According to PBEsol+DMFT at 600 K, hexagonal radium iron ruthenium oxide (Ra$_{2}$FeRuO$_{6}$) (P$\bar{6}$m2, #187) (double counting: following, kelvin: 600) has a magnetic-ion share of the DOS at whichever edge of that gap has the smaller share of 25 %.

According to r²SCAN+U, tetragonal rubidium cobalt iron oxide (Rb$_{4}$Co$_{3}$FeO$_{8}$) (P4mm, #99) has a formation energy of -1.46 eV per atom.

According to r2SCAN, tetragonal Mn-Fe-Co compound MnFe$_{2}$Co (P4/mmm, #123) has a ρ$_{calc}$ of 7.84 g/cm^3, an atomization energy per atom of 4.39 eV per atom and a N(E$_{F}$) of 0.419 per eV per atom.

At the PBE level, tetragonal Ta-Os-Al compound Ta$_{5}$Os$_{2}$Al (I4/mmm, #139) shows a volume of 16.7 Å³ per atom.

According to r²SCAN0, Rb2LiLuF6 (Fm-3m) has a calculated bandgap of 10.51 eV.

According to r²SCAN+U, Fe3ScO6 (P-1) has a ρ$_{calc}$ of 4.42 g/cm^3 and a ΔE vs. competing phases of 57 meV/atom.

At the r²SCAN+U level, NaMnFeF7 (Cc) shows a volume of 14.0 Å³ per atom.

According to r²SCAN+U, CoO2 (Pnnm) has a B$_{0}$ of 247 GPa.

According to r²SCAN+U, CaNiO3 (C2/c) (no spin) has a ρ$_{calc}$ of 4.45 g/cm^3.

At the r2SCAN level, monoclinic Hf$_{2}$N$_{2}$Te (C2/c, #15) shows a volume of 18.8 Å³ per atom.

At the r2SCAN level, monoclinic Au$_{2}$Na$_{3}$O$_{4}$F (C2/m, #12) shows a ρ$_{calc}$ of 6.85 g/cm^3, a ΔE vs. competing phases of 24 meV/atom and an atomization energy per atom of 3.52 eV per atom.

According to r²SCAN+U, orthorhombic lithium barium manganese oxide (LiBaMnO$_{3}$) (Immm, #71) has a ρ$_{calc}$ of 4.56 g/cm^3.

According to r2SCAN, NaLuTe2 (P63/mmc) has a total magnetic moment per atom of 0.00 μ_B/atom.

At the r²SCAN+rVV10 level, monoclinic Ca$_{2}$CN$_{2}$Te (C2/m, #12) shows a ρ$_{calc}$ of 3.39 g/cm^3, a ΔE vs. competing phases of 41 meV/atom and an atomization energy per atom of 5.34 eV per atom.

At the r²SCAN, from the optical spectrum level, tetragonal gadolinium iron silicide (GdFeSi) (P4/nmm, #129) (wavelength: 633, thickness: 10) shows a Drude plasma frequency of 3.27 eV.

According to PBE, LaCrO4 (I41/amd) has a formation energy of -2.65 eV per atom.

According to r²SCAN+U, FeMoO4 (P2/c) has a lower of the donor d fraction at the top of the valence band and the acceptor d fraction at the bottom of the conduction band of 67 %.

At the r2SCAN level, tetragonal sodium europium osmium phosphide (NaEuOs$_{4}$P$_{4}$) (P4/mmm, #123) shows a ρ$_{calc}$ of 10.54 g/cm^3, an atomization energy per atom of 5.53 eV per atom and a N(E$_{F}$) of 0.39 per eV per atom.

At the PBE level, monoclinic platinum boride (Pt$_{4}$B$_{3}$) (Cm, #8) shows a formation energy of -0.12 eV per atom.

At the r²SCANh level, triclinic lithium lutetium titanium oxide (LiLu$_{5}$Ti$_{2}$O$_{12}$) (P$\bar{1}$, #2) shows a ρ$_{calc}$ of 8.53 g/cm^3 and a ΔE vs. competing phases of 41 meV/atom.

At the PBE level, tetragonal CrSeI (I4$_{1}$md, #109) shows a ρ$_{calc}$ of 5.32 g/cm^3, a ΔE vs. competing phases of 43 meV/atom and an atomization energy per atom of 3.13 eV per atom.

According to r2SCAN, trigonal SrBe$_{2}$P$_{2}$O$_{8}$ (P$\bar{3}$, #147) has a calculated minimum vertical gap between the valence and conduction bands of 6.85 eV.

At the r²SCAN+rVV10 level, monoclinic copper thorium selenide (Cu$_{2}$ThSe$_{3}$) (C2/m, #12) shows a ρ$_{calc}$ of 7.85 g/cm^3 and an atomization energy per atom of 4.86 eV per atom.

According to an optimally tuned hybrid (PBE-based), orthorhombic BeRbPO$_{4}$ (Pna2$_{1}$, #33) has a tuned short-range Hartree–Fock exchange fraction of 36.7 % and a spread of the Wannier function used for tuning of 1.59 Å².

At the HSE06 level, tetragonal rubidium lithium manganese telluride (RbLiMnTe$_{2}$) (I$\bar{4}$m2, #119) shows a calculated bandgap of 2.76 eV.

According to r2SCAN, tetragonal LiBH$_{4}$ (P4$_{2}$/nmc, #137) has a ρ$_{calc}$ of 0.78 g/cm^3, a ΔE vs. competing phases of 31 meV/atom and an atomization energy per atom of 3.19 eV per atom. In experiments on LiBH4 (Pnma), the density is 660 kg/m³ (298 K).

According to r2SCAN, orthorhombic yttrium gold silicide (Y$_{3}$Au$_{4}$Si$_{4}$) (Immm, #71) has a ρ$_{calc}$ of 9.26 g/cm^3, a ΔE vs. competing phases of 41 meV/atom, an atomization energy per atom of 4.82 eV per atom and a N(E$_{F}$) of 0.19 per eV per atom.

According to r²SCAN+U+rVV10, tetragonal rubidium copper manganese bromide (Rb$_{2}$CuMnBr$_{6}$) (P4/mnc, #128) has a maximum on-site magnetic moment of 4.40 Bohr magnetons, a saturation magnetic polarisation J$_{s}$ of 0.16 T and an energy change from FM to the most stable non-FM ordering of 3 meV per magnetic atom.

According to r²SCAN+rVV10, NiCrO3 (R32) has a calculated bandgap of 0.00 eV.

At the r²SCAN+rVV10 level, RbAuTe (Pnma) shows a shear modulus of 7 GPa and a Young's modulus of 18.2 GPa.

At the r2SCAN level, monoclinic sodium silver copper fluoride (NaAgCuF$_{6}$) (C2/c, #15) shows a total magnetic moment per atom of 0.11 μ_B/atom.

At the r²SCAN+rVV10 level, monoclinic InTeI (P2$_{1}$/c, #14) shows a formation energy of -0.53 eV per atom.